Relaxed structures from a DFT study of Co(iPr-amd)2 adsorbed on Si-terminated CoSi2(111) precovered with 0.7 iPr-amd per nm²

They can include metastable forms and reference structures, such as a clean host or a free molecule. Learned potentials proposed many of the starting structures, and made any amorphous part.

A slab (C24Co49H51N6Si96, net moment 1.2 μB), relaxed in rev-vdW-DF2 with the first 72 atoms held:
226
Lattice="13.1029 0 0 -6.5515 11.3475 0 0 0 32.5" pbc="T T F"
Si 4.368 0 6
Si 10.919 0 6
Si 1.092 1.891 6
Si 7.643 1.891 6
Si -2.184 3.783 6
Si 4.368 3.783 6
Si 1.092 5.674 6
Si 7.643 5.674 6
Si -2.184 7.565 6
Si 4.368 7.565 6
Si -5.46 9.456 6
Si 1.092 9.456 6
Co 2.184 0 6.772
Co 8.735 0 6.772
Co -1.092 1.891 6.772
Co 5.46 1.891 6.772
Co 2.184 3.783 6.772
Co 8.735 3.783 6.772
Co -1.092 5.674 6.772
Co 5.459 5.674 6.772
Co -4.368 7.565 6.772
Co 2.184 7.565 6.772
Co -1.092 9.456 6.772
Co 5.459 9.456 6.772
Si 0 0 7.544
Si 6.551 0 7.544
Si 3.276 1.891 7.544
Si 9.827 1.891 7.544
Si 0 3.783 7.544
Si 6.551 3.783 7.544
Si -3.276 5.674 7.544
Si 3.276 5.674 7.544
Si 0 7.565 7.544
Si 6.551 7.565 7.544
Si -3.276 9.456 7.544
Si 3.276 9.456 7.544
Si 2.184 0 9.088
Si 8.735 0 9.088
Si -1.092 1.891 9.088
Si 5.46 1.891 9.088
Si 2.184 3.783 9.088
Si 8.735 3.783 9.088
Si -1.092 5.674 9.088
Si 5.459 5.674 9.088
Si -4.368 7.565 9.088
Si 2.184 7.565 9.088
Si -1.092 9.456 9.088
Si 5.459 9.456 9.088
Co 0 0 9.861
Co 6.551 0 9.861
Co 3.276 1.891 9.861
Co 9.827 1.891 9.861
Co 0 3.783 9.861
Co 6.551 3.783 9.861
Co -3.276 5.674 9.861
Co 3.276 5.674 9.861
Co 0 7.565 9.861
Co 6.551 7.565 9.861
Co -3.276 9.456 9.861
Co 3.276 9.456 9.861
Si 4.368 0 10.633
Si 10.919 0 10.633
Si 1.092 1.891 10.633
Si 7.643 1.891 10.633
Si -2.184 3.783 10.633
Si 4.368 3.783 10.633
Si 1.092 5.674 10.633
Si 7.643 5.674 10.633
Si -2.184 7.565 10.633
Si 4.368 7.565 10.633
Si -5.46 9.456 10.633
Si 1.092 9.456 10.633
Si 0.002 0.007 12.183
Si 3.281 1.907 12.186
Si 9.829 1.885 12.182
Si -0.002 3.778 12.183
Si 6.548 3.783 12.188
Si 3.281 5.666 12.181
Si 9.814 5.671 12.188
Si -0.005 7.557 12.183
Si 6.553 7.561 12.182
Si 3.287 9.44 12.186
Si -3.277 9.455 12.184
Si -0.005 11.345 12.18
Co 4.362 0.003 12.932
Co 1.097 1.9 12.941
Co 7.643 1.885 12.925
Co 10.916 3.78 12.931
Co 1.095 5.662 12.938
Co -2.191 7.561 12.934
Co 1.091 9.455 12.927
Co 7.641 9.459 12.931
Co 4.372 11.342 12.935
Co 4.376 3.795 12.967
Co 7.628 5.673 12.958
Co 4.386 7.543 12.97
Si 2.184 0.01 13.716
Si -1.089 1.89 13.72
Si 5.462 1.888 13.713
Si 2.191 3.789 13.744
Si 8.732 3.777 13.707
Si -1.1 5.671 13.711
Si 2.185 7.559 13.669
Si 8.724 7.568 13.72
Si -1.097 9.454 13.709
Si 5.463 9.455 13.716
Si 2.19 11.339 13.705
Si 5.464 5.665 13.801
Si 7.65 1.861 15.223
Si -2.179 3.778 15.243
Si -2.206 7.57 15.246
Si -5.45 9.499 15.23
Si 1.072 9.469 15.235
Si -2.198 11.342 15.243
Si 10.927 0.004 15.25
Si 1.096 1.913 15.257
Si 4.374 3.783 15.288
Si 1.068 5.665 15.253
Si 7.646 5.68 15.268
Si 4.38 7.537 15.285
Co 2.159 7.566 15.933
Co 2.177 0.022 16.022
Co -1.088 1.895 16.025
Co 5.449 1.86 16.013
Co 8.742 3.772 16.002
Co -1.111 5.676 16.018
Co 8.703 7.575 16.031
Co 5.461 9.443 16.023
Co -1.108 9.46 16.014
Co 2.183 11.346 16.013
Co 2.19 3.805 16.063
Co 5.483 5.64 16.186
Si 6.587 3.672 16.612
Si 3.264 9.457 16.634
Si 3.272 1.896 16.725
Si 9.826 1.888 16.693
Si -0.005 3.796 16.709
Si 3.271 5.687 16.73
Si 9.824 5.675 16.682
Si -0.018 7.574 16.651
Si -3.292 9.461 16.675
Si 0.004 11.337 16.716
Si 6.544 11.343 16.706
Si 6.565 7.639 16.751
N 5.845 6.484 18.07
H 7.586 5.381 18.253
N 3.536 6.356 18.481
H 1.539 5.941 18.639
C 4.694 6.879 18.808
C 6.885 5.825 18.979
H 0.903 1.902 19.114
H 1.823 8.462 19.106
H 5.62 4.048 19.182
C 2.303 6.337 19.332
H 8.038 7.659 19.301
H 10.568 1.157 19.404
H -3.828 9.824 19.374
H 2.531 0.915 19.637
H -0.783 2.186 19.562
H -2.243 10.599 19.604
C 6.261 4.698 19.798
H 5.792 8.454 19.761
H 3.766 10.795 19.777
C 7.72 6.763 19.855
C 1.764 7.667 19.864
C 4.863 7.891 19.898
H 4.034 8.606 19.875
C 0.212 1.975 19.966
H 2.808 4.332 20.017
H 8.637 6.217 20.134
H 0.698 7.521 20.1
C -3.198 10.362 20.098
C 10.197 0.466 20.176
H 7.065 4.074 20.22
H 9.12 0.661 20.303
C 2.5 5.3 20.439
C 2.65 0.293 20.545
H 0.53 2.837 20.578
H 5.663 5.088 20.637
C 0.233 0.726 20.793
H 7.219 7.069 20.784
H 2.266 7.995 20.784
H 4.885 7.433 20.901
H -2.997 9.684 20.938
H 1.548 5.161 20.975
N 1.323 0 21.067
H 4.475 1.328 21.131
H 3.256 5.627 21.17
H 11.165 2.81 21.383
N 12.315 0.155 21.451
C 10.936 0.627 21.51
C 3.482 1.099 21.551
H 2.983 2.048 21.8
H -3.34 7.395 22.007
C 10.796 2.046 22.082
H 3.891 11.3 22.227
H 9.735 2.265 22.282
Co 6.924 10.283 22.318
H 3.619 0.535 22.487
H 3.521 9.327 22.485
H -3.091 9.701 22.829
H 11.354 2.141 23.026
C -3.05 7.588 23.049
H 3.793 7.637 22.966
H -1.952 7.547 23.116
C 3.594 8.65 23.348
N -4.991 9.134 23.273
C -3.56 8.964 23.496
N 5.979 9.199 23.588
H -3.455 6.774 23.669
H 2.622 8.638 23.864
C 7.119 8.654 24.027
C 4.712 9.093 24.293
H 4.313 11.237 24.282
C -3.103 9.339 24.913
H -2.005 9.409 24.943
C 4.384 10.412 25.004
H 6.416 6.927 25.099
H 8.177 7.144 25.147
H 4.806 8.317 25.075
C 7.22 7.674 25.165
H -3.517 10.318 25.198
H 3.429 10.339 25.547
H -3.408 8.603 25.669
H 5.176 10.667 25.724
H 7.126 8.181 26.138

A slab (C24Co49H51N6Si96, net moment 1.2 μB), relaxed in rev-vdW-DF2 with the first 72 atoms held:
226
Lattice="13.1029 0 0 -6.5515 11.3475 0 0 0 32.5" pbc="T T F"
Si 4.368 0 6
Si 10.919 0 6
Si 1.092 1.891 6
Si 7.643 1.891 6
Si -2.184 3.783 6
Si 4.368 3.783 6
Si 1.092 5.674 6
Si 7.643 5.674 6
Si -2.184 7.565 6
Si 4.368 7.565 6
Si -5.46 9.456 6
Si 1.092 9.456 6
Co 2.184 0 6.772
Co 8.735 0 6.772
Co -1.092 1.891 6.772
Co 5.46 1.891 6.772
Co 2.184 3.783 6.772
Co 8.735 3.783 6.772
Co -1.092 5.674 6.772
Co 5.459 5.674 6.772
Co -4.368 7.565 6.772
Co 2.184 7.565 6.772
Co -1.092 9.456 6.772
Co 5.459 9.456 6.772
Si 0 0 7.544
Si 6.551 0 7.544
Si 3.276 1.891 7.544
Si 9.827 1.891 7.544
Si 0 3.783 7.544
Si 6.551 3.783 7.544
Si -3.276 5.674 7.544
Si 3.276 5.674 7.544
Si 0 7.565 7.544
Si 6.551 7.565 7.544
Si -3.276 9.456 7.544
Si 3.276 9.456 7.544
Si 2.184 0 9.088
Si 8.735 0 9.088
Si -1.092 1.891 9.088
Si 5.46 1.891 9.088
Si 2.184 3.783 9.088
Si 8.735 3.783 9.088
Si -1.092 5.674 9.088
Si 5.459 5.674 9.088
Si -4.368 7.565 9.088
Si 2.184 7.565 9.088
Si -1.092 9.456 9.088
Si 5.459 9.456 9.088
Co 0 0 9.861
Co 6.551 0 9.861
Co 3.276 1.891 9.861
Co 9.827 1.891 9.861
Co 0 3.783 9.861
Co 6.551 3.783 9.861
Co -3.276 5.674 9.861
Co 3.276 5.674 9.861
Co 0 7.565 9.861
Co 6.551 7.565 9.861
Co -3.276 9.456 9.861
Co 3.276 9.456 9.861
Si 4.368 0 10.633
Si 10.919 0 10.633
Si 1.092 1.891 10.633
Si 7.643 1.891 10.633
Si -2.184 3.783 10.633
Si 4.368 3.783 10.633
Si 1.092 5.674 10.633
Si 7.643 5.674 10.633
Si -2.184 7.565 10.633
Si 4.368 7.565 10.633
Si -5.46 9.456 10.633
Si 1.092 9.456 10.633
Si 3.275 1.885 12.182
Si 9.835 1.893 12.182
Si 0.008 3.792 12.187
Si 6.551 3.785 12.181
Si -3.275 5.671 12.182
Si 3.272 5.675 12.187
Si 0.001 7.556 12.182
Si 6.533 7.566 12.189
Si 3.274 9.447 12.18
Si -3.282 9.453 12.184
Si -6.548 11.345 12.185
Si 0.005 11.329 12.185
Co 1.092 1.891 12.935
Co 7.642 1.893 12.925
Co -2.175 3.786 12.938
Co 4.368 3.777 12.925
Co 7.643 5.678 12.931
Co -2.184 7.561 12.933
Co 7.636 9.453 12.938
Co -2.184 11.341 12.934
Co 4.373 11.341 12.939
Co 1.099 5.683 12.963
Co 4.348 7.562 12.963
Co 1.097 9.428 12.967
Si -1.087 1.896 13.718
Si 5.461 1.881 13.705
Si 2.187 3.779 13.716
Si 8.741 3.785 13.707
Si -1.088 5.682 13.732
Si 5.458 5.668 13.706
Si 8.727 7.567 13.715
Si -1.095 9.45 13.71
Si 5.449 9.452 13.732
Si -4.371 11.342 13.718
Si 2.185 11.343 13.662
Si 2.186 7.555 13.8
Si 4.356 -0.001 15.247
Si 1.094 1.885 15.247
Si 7.642 1.911 15.232
Si 4.383 3.761 15.224
Si 7.659 5.681 15.241
Si -2.227 7.566 15.231
Si 10.941 0.014 15.256
Si -2.171 3.805 15.251
Si 1.085 5.671 15.275
Si 4.359 7.556 15.284
Si 1.103 9.432 15.278
Si 7.622 9.459 15.254
Co 8.742 0.018 15.922
Co -1.083 1.902 16.025
Co 5.458 1.889 16.014
Co 2.189 3.769 16.017
Co 8.746 3.796 16.011
Co -1.085 5.705 16.048
Co 5.486 5.665 16.003
Co 8.717 7.57 16.024
Co -1.091 9.45 16.012
Co 5.439 9.457 16.045
Co -4.379 11.342 16.023
Co 2.191 7.528 16.185
Si 6.553 0.01 16.633
Si 9.829 1.907 16.647
Si 3.35 5.592 16.624
Si 13.096 0 16.722
Si 3.275 1.878 16.703
Si 0 3.782 16.696
Si 6.567 3.776 16.675
Si -3.274 5.687 16.716
Si -0.076 7.602 16.749
Si 6.545 7.569 16.717
Si -3.278 9.454 16.675
Si 3.272 9.463 16.707
N 1.275 7.671 18.076
H 1.368 5.613 18.29
N 2.585 9.585 18.458
H 3.946 11.109 18.575
C 1.541 8.87 18.8
H 4.99 3.272 18.918
C 1.309 6.454 19
H 8.204 0.781 19.096
H 3.478 6.598 19.248
H -2.091 10.725 19.214
H -0.865 6.406 19.294
C 3.244 10.642 19.289
H -3.783 10.361 19.617
H 3.313 1.445 19.671
H 7.187 4.673 19.703
C 8.922 0.417 19.846
H 8.314 3.305 19.751
H -0.32 8.685 19.835
H 0.315 10.333 19.762
C 0.061 6.207 19.855
C 2.57 6.458 19.856
H 4.732 9.182 19.917
C 0.595 9.279 19.888
H 3.636 3.512 20.032
C 4.733 3.512 19.966
C -2.834 10.74 20.026
H 9.59 1.257 20.093
H 0.047 5.137 20.123
H 5.1 4.52 20.177
C 7.932 4.159 20.328
H 2.651 5.494 20.377
C 4.086 9.952 20.363
H 8.765 4.862 20.486
C 3.541 0.815 20.552
H 2.538 7.247 20.625
H 8.38 0.147 20.763
H 0.062 6.782 20.791
H -2.492 10.055 20.815
H 4.73 10.702 20.848
C 5.321 2.492 20.886
H 1.034 9.18 20.896
H 1.435 0.596 21.055
H 3.456 9.49 21.139
N 4.777 1.298 21.151
C 2.366 0.943 21.529
N 6.461 2.562 21.587
C 7.364 3.705 21.68
H 2.23 1.991 21.837
H 5.927 5.349 21.922
H -1.301 8.169 22.103
H 8.218 3.337 22.27
H 2.54 0.348 22.439
Co 6.132 0.875 22.401
C 6.753 4.872 22.471
H 9.559 1.842 22.585
H 7.516 5.644 22.659
H -2.714 10.058 22.774
H 10.132 0.197 22.928
C -1.687 8.237 23.129
H -2.617 7.65 23.183
N -0.812 10.573 23.277
C 9.836 1.149 23.392
H 6.361 4.524 23.438
C -1.963 9.702 23.494
N 7.505 0.408 23.655
H -0.953 7.767 23.8
H 10.706 1.564 23.923
C 0.27 10.68 24.058
C 8.666 0.936 24.354
H 7.946 2.99 24.407
H -3.568 9.34 24.912
C -2.599 9.862 24.882
H 8.99 0.195 25.107
C 8.299 2.22 25.107
H 1.737 9.486 25.083
H -2.774 10.926 25.096
H 0.077 8.869 25.218
C 0.682 9.778 25.191
H 9.169 2.617 25.652
H -1.974 9.447 25.684
H 7.492 2.028 25.829
H 0.579 10.29 26.161

A slab (C24Co49H51N6Si96, net moment 1.2 μB), relaxed in rev-vdW-DF2 with the first 72 atoms held:
226
Lattice="13.1029 0 0 -6.5515 11.3475 0 0 0 32.5" pbc="T T F"
Si 4.368 0 6
Si 10.919 0 6
Si 1.092 1.891 6
Si 7.643 1.891 6
Si -2.184 3.783 6
Si 4.368 3.783 6
Si 1.092 5.674 6
Si 7.643 5.674 6
Si -2.184 7.565 6
Si 4.368 7.565 6
Si -5.46 9.456 6
Si 1.092 9.456 6
Co 2.184 0 6.772
Co 8.735 0 6.772
Co -1.092 1.891 6.772
Co 5.46 1.891 6.772
Co 2.184 3.783 6.772
Co 8.735 3.783 6.772
Co -1.092 5.674 6.772
Co 5.459 5.674 6.772
Co -4.368 7.565 6.772
Co 2.184 7.565 6.772
Co -1.092 9.456 6.772
Co 5.459 9.456 6.772
Si 0 0 7.544
Si 6.551 0 7.544
Si 3.276 1.891 7.544
Si 9.827 1.891 7.544
Si 0 3.783 7.544
Si 6.551 3.783 7.544
Si -3.276 5.674 7.544
Si 3.276 5.674 7.544
Si 0 7.565 7.544
Si 6.551 7.565 7.544
Si -3.276 9.456 7.544
Si 3.276 9.456 7.544
Si 2.184 0 9.088
Si 8.735 0 9.088
Si -1.092 1.891 9.088
Si 5.46 1.891 9.088
Si 2.184 3.783 9.088
Si 8.735 3.783 9.088
Si -1.092 5.674 9.088
Si 5.459 5.674 9.088
Si -4.368 7.565 9.088
Si 2.184 7.565 9.088
Si -1.092 9.456 9.088
Si 5.459 9.456 9.088
Co 0 0 9.861
Co 6.551 0 9.861
Co 3.276 1.891 9.861
Co 9.827 1.891 9.861
Co 0 3.783 9.861
Co 6.551 3.783 9.861
Co -3.276 5.674 9.861
Co 3.276 5.674 9.861
Co 0 7.565 9.861
Co 6.551 7.565 9.861
Co -3.276 9.456 9.861
Co 3.276 9.456 9.861
Si 4.368 0 10.633
Si 10.919 0 10.633
Si 1.092 1.891 10.633
Si 7.643 1.891 10.633
Si -2.184 3.783 10.633
Si 4.368 3.783 10.633
Si 1.092 5.674 10.633
Si 7.643 5.674 10.633
Si -2.184 7.565 10.633
Si 4.368 7.565 10.633
Si -5.46 9.456 10.633
Si 1.092 9.456 10.633
Si 0.003 0.005 12.183
Si 3.272 1.887 12.184
Si 9.825 1.889 12.182
Si 0.011 3.794 12.187
Si 6.547 3.775 12.183
Si 3.268 5.675 12.181
Si 9.827 5.669 12.181
Si 0.002 7.564 12.187
Si 6.532 7.568 12.185
Si -3.282 9.457 12.181
Si 3.271 9.457 12.182
Si 0.003 11.334 12.188
Co 10.921 0.001 12.932
Co 1.095 1.899 12.942
Co 7.642 1.883 12.935
Co -2.179 3.778 12.931
Co 4.357 3.779 12.938
Co 7.642 5.673 12.926
Co -2.19 7.564 12.924
Co 7.637 9.459 12.934
Co -2.186 11.344 12.933
Co 1.099 5.688 12.964
Co 4.341 7.571 12.969
Co 1.098 9.443 12.96
Si 2.181 0.003 13.724
Si -1.084 1.897 13.72
Si 5.46 1.882 13.713
Si 2.186 3.792 13.739
Si 8.735 3.776 13.706
Si -1.097 5.675 13.708
Si 5.453 5.672 13.671
Si 8.724 7.568 13.704
Si -1.096 9.452 13.71
Si 5.457 9.46 13.714
Si 2.191 11.34 13.723
Si 2.175 7.565 13.799
Si 4.359 0 15.247
Si 10.947 0.034 15.231
Si 7.658 1.874 15.247
Si 10.919 3.765 15.24
Si 7.66 5.664 15.233
Si -2.214 7.562 15.222
Si -5.458 9.468 15.248
Si 1.106 1.906 15.26
Si 4.372 3.758 15.254
Si 1.09 5.681 15.284
Si 4.339 7.562 15.282
Si 1.094 9.46 15.27
Co 5.472 5.655 15.937
Co 2.185 0.006 16.032
Co -1.074 1.899 16.03
Co 5.468 1.876 16.019
Co 8.744 3.769 16.01
Co -1.115 5.65 16.005
Co 8.732 7.568 16.012
Co -1.108 9.456 16.007
Co 5.449 9.454 16.018
Co 2.205 11.323 16.035
Co 2.2 3.798 16.055
Co 2.148 7.567 16.182
Si -0.111 7.539 16.608
Si 6.558 7.558 16.633
Si 3.287 1.895 16.718
Si 9.835 1.876 16.692
Si 0.008 3.788 16.721
Si 6.567 3.772 16.653
Si 3.286 5.67 16.731
Si 9.813 5.677 16.683
Si -3.283 9.454 16.717
Si 3.336 9.506 16.746
Si 0 11.345 16.683
Si 6.552 11.341 16.697
N 2.71 8.303 18.062
H 0.881 9.256 18.247
N 3.738 6.232 18.482
H 4.354 4.289 18.67
C 3.627 7.498 18.797
H 10.524 4.018 18.89
C 1.61 8.853 18.97
H 6.414 5.767 19.106
H 0.68 6.875 19.115
H 1.328 2.475 19.272
C 4.323 5.16 19.349
H 2.615 10.763 19.345
H -0.989 1.832 19.45
H 1.245 0.717 19.51
H -1.928 6.887 19.691
H 5.515 7.892 19.704
H 10.147 2.539 19.793
C 0.949 7.729 19.758
H 4.369 9.236 19.801
C 10.311 3.619 19.898
C 5.747 5.356 19.878
H -3.56 6.21 19.853
C 4.459 8.15 19.863
C 1.995 10.026 19.878
C 1.059 1.688 19.993
H 2.317 4.659 20.062
H 9.376 4.08 20.237
H 6.135 4.362 20.151
H 0.025 8.11 20.217
H 1.062 10.539 20.165
C -0.411 1.818 20.393
C -2.783 6.787 20.375
C 3.324 4.843 20.463
H 1.596 7.357 20.566
H -3.194 7.793 20.557
H 5.837 11.033 20.689
C -1.658 3.909 20.828
H 5.787 5.988 20.776
H 2.498 9.714 20.804
H 1.725 1.782 20.862
H 4.174 7.82 20.876
H 3.648 3.934 20.992
N -0.638 3.082 21.083
C 12.198 0.629 21.226
H 3.261 5.655 21.205
H 11.117 0.709 21.419
N -1.453 5.014 21.561
C -2.364 6.144 21.707
H 8.855 5.085 22.069
H 12.71 0.584 22.2
H -1.781 6.902 22.254
Co 0.052 4.227 22.417
H 3.753 2.196 22.464
C 9.52 5.8 22.577
H 0.094 7.736 22.654
H 1.45 1.398 22.786
H 8.934 6.708 22.791
H 1.83 7.77 23.024
C 3.425 1.805 23.437
N 1.451 3.345 23.374
H 3.688 0.737 23.48
H 9.835 5.352 23.53
C 0.825 7.799 23.472
C 1.908 1.978 23.599
N 0.797 5.364 23.77
H 0.699 8.766 23.98
H 3.997 2.323 24.22
C 1.597 4.386 24.203
H -1.537 6.626 24.444
C 0.639 6.638 24.45
H 1.591 0.292 24.937
C 1.376 1.371 24.905
H 0.286 1.508 24.967
C -0.714 6.709 25.167
H 1.427 6.726 25.221
H 3.169 5.341 25.32
C 2.485 4.484 25.415
H 3.088 3.583 25.546
H -0.821 7.662 25.707
H 1.829 1.827 25.797
H -0.815 5.885 25.888
H 1.888 4.638 26.327

A slab (C24Co49H51N6Si96, net moment 1.2 μB), relaxed in rev-vdW-DF2 with the first 72 atoms held:
226
Lattice="13.1029 0 0 -6.5515 11.3475 0 0 0 32.5" pbc="T T F"
Si 4.368 0 6
Si 10.919 0 6
Si 1.092 1.891 6
Si 7.643 1.891 6
Si -2.184 3.783 6
Si 4.368 3.783 6
Si 1.092 5.674 6
Si 7.643 5.674 6
Si -2.184 7.565 6
Si 4.368 7.565 6
Si -5.46 9.456 6
Si 1.092 9.456 6
Co 2.184 0 6.772
Co 8.735 0 6.772
Co -1.092 1.891 6.772
Co 5.46 1.891 6.772
Co 2.184 3.783 6.772
Co 8.735 3.783 6.772
Co -1.092 5.674 6.772
Co 5.459 5.674 6.772
Co -4.368 7.565 6.772
Co 2.184 7.565 6.772
Co -1.092 9.456 6.772
Co 5.459 9.456 6.772
Si 0 0 7.544
Si 6.551 0 7.544
Si 3.276 1.891 7.544
Si 9.827 1.891 7.544
Si 0 3.783 7.544
Si 6.551 3.783 7.544
Si -3.276 5.674 7.544
Si 3.276 5.674 7.544
Si 0 7.565 7.544
Si 6.551 7.565 7.544
Si -3.276 9.456 7.544
Si 3.276 9.456 7.544
Si 2.184 0 9.088
Si 8.735 0 9.088
Si -1.092 1.891 9.088
Si 5.46 1.891 9.088
Si 2.184 3.783 9.088
Si 8.735 3.783 9.088
Si -1.092 5.674 9.088
Si 5.459 5.674 9.088
Si -4.368 7.565 9.088
Si 2.184 7.565 9.088
Si -1.092 9.456 9.088
Si 5.459 9.456 9.088
Co 0 0 9.861
Co 6.551 0 9.861
Co 3.276 1.891 9.861
Co 9.827 1.891 9.861
Co 0 3.783 9.861
Co 6.551 3.783 9.861
Co -3.276 5.674 9.861
Co 3.276 5.674 9.861
Co 0 7.565 9.861
Co 6.551 7.565 9.861
Co -3.276 9.456 9.861
Co 3.276 9.456 9.861
Si 4.368 0 10.633
Si 10.919 0 10.633
Si 1.092 1.891 10.633
Si 7.643 1.891 10.633
Si -2.184 3.783 10.633
Si 4.368 3.783 10.633
Si 1.092 5.674 10.633
Si 7.643 5.674 10.633
Si -2.184 7.565 10.633
Si 4.368 7.565 10.633
Si -5.46 9.456 10.633
Si 1.092 9.456 10.633
Si 0.002 0.002 12.183
Si 3.273 1.887 12.184
Si 9.826 1.889 12.183
Si 0.009 3.795 12.186
Si 6.549 3.774 12.184
Si 3.268 5.675 12.181
Si 9.826 5.669 12.18
Si 0.001 7.565 12.188
Si 6.532 7.565 12.186
Si -3.283 9.455 12.181
Si 3.27 9.456 12.183
Si 0.006 11.336 12.188
Co 1.094 1.898 12.937
Co 7.644 1.883 12.938
Co -2.181 3.779 12.931
Co 4.358 3.78 12.937
Co 7.643 5.671 12.93
Co -2.192 7.563 12.925
Co 7.636 9.454 12.934
Co -2.184 11.344 12.931
Co 4.368 11.345 12.932
Co 1.098 5.689 12.964
Co 4.341 7.57 12.97
Co 1.099 9.444 12.96
Si 2.182 0 13.714
Si -1.085 1.896 13.713
Si 5.462 1.883 13.712
Si 2.186 3.791 13.733
Si 8.735 3.776 13.715
Si -1.098 5.675 13.707
Si 5.454 5.672 13.673
Si 8.724 7.565 13.71
Si -1.096 9.45 13.709
Si 5.457 9.459 13.718
Si 2.191 11.339 13.729
Si 2.175 7.565 13.8
Si 4.363 -0.001 15.244
Si 10.945 0.031 15.233
Si 1.104 1.903 15.25
Si 10.917 3.766 15.242
Si 7.663 5.663 15.239
Si -2.216 7.558 15.223
Si -5.459 9.461 15.248
Si 7.661 1.873 15.252
Si 4.374 3.76 15.251
Si 1.088 5.68 15.283
Si 4.338 7.564 15.284
Si 1.096 9.462 15.271
Co 5.472 5.656 15.938
Co 2.187 0.003 16.016
Co -1.075 1.896 16.019
Co 5.47 1.877 16.018
Co 2.197 3.796 16.046
Co 8.745 3.77 16.024
Co -1.115 5.649 16.003
Co 8.733 7.563 16.022
Co -1.106 9.456 16.006
Co 5.448 9.453 16.026
Co 2.209 11.322 16.046
Co 2.145 7.568 16.183
Si -0.114 7.538 16.605
Si 6.557 7.555 16.644
Si 3.285 1.896 16.695
Si 9.836 1.883 16.701
Si 0.008 3.78 16.713
Si 6.564 3.773 16.657
Si 3.282 5.668 16.718
Si 9.818 5.672 16.712
Si -3.281 9.452 16.707
Si -6.541 11.34 16.684
Si 0 11.345 16.687
Si 3.336 9.499 16.761
N 2.694 8.286 18.075
H 0.866 9.243 18.243
N 3.711 6.204 18.477
H 4.355 4.264 18.615
C 3.596 7.466 18.812
H 11.948 1.508 19.017
C 1.591 8.849 18.974
H 0.676 6.868 19.142
H 6.375 5.738 19.18
C 4.283 5.107 19.325
H 2.59 10.763 19.328
H 2.634 1.397 19.488
H -3.452 11.03 19.463
H 10.898 3.77 19.569
H -5.875 11.265 19.703
C 0.921 7.736 19.774
H 5.471 7.842 19.753
H 2.265 4.53 19.922
H -0.791 4.793 19.906
C 5.681 5.303 19.914
C 4.413 8.096 19.902
H 4.323 9.184 19.858
C 1.97 10.033 19.869
C 11.659 1.222 20.045
H 11.64 0.123 20.079
C 2.688 0.482 20.098
H 1.036 10.55 20.145
H 10.645 1.597 20.217
H 6.068 4.307 20.179
H -0.02 8.114 20.204
C -1.773 4.478 20.291
H -2.429 5.363 20.314
C 3.244 4.731 20.382
C 1.296 0.102 20.602
H 1.558 7.393 20.603
H 5.68 5.913 20.828
H 2.469 9.733 20.802
H 3.38 0.664 20.93
H 3.562 3.816 20.906
H 4.115 7.749 20.905
H -4.806 9.335 20.851
C -0.472 1.763 21.044
H 3.124 5.524 21.137
N 0.706 1.207 21.348
C -5.241 10.163 21.433
H 9.65 2.639 21.647
C -1.635 3.881 21.699
H 6.841 9.881 21.734
N -0.587 2.87 21.792
H 5.092 2.018 21.872
C 10.124 3.408 22.274
H 9.426 4.257 22.339
H -1.292 4.697 22.353
H -4.647 10.297 22.351
H 0.282 6.027 22.505
Co 1.126 2.605 22.558
H 3.462 0.448 22.872
H 5.886 0.805 22.907
C 5.205 1.67 22.909
H 1.888 6.636 22.951
H 10.262 2.99 23.282
N 2.838 2.321 23.359
C 0.904 6.351 23.352
C 3.841 1.272 23.494
H 5.687 2.474 23.485
N 1.582 4.027 23.751
H 0.444 7.243 23.804
C 2.737 3.444 24.08
H -1.006 4.517 24.401
C 1.055 5.225 24.379
C 3.949 0.706 24.917
H 3.897 5.063 24.893
H -1.987 11.141 24.912
H 4.682 3.475 25.019
C 3.721 3.993 25.077
C -0.259 4.912 25.102
H 1.774 5.569 25.146
H 2.95 0.444 25.296
H 4.409 1.412 25.622
H -0.669 5.816 25.577
H -0.097 4.151 25.88
H 3.339 3.893 26.106
